Simulation summary

Within PBE+D4, a sheet of In2TeSe [R3m] (1 layer) is found to have a mean electron mass of 0.17 electron masses.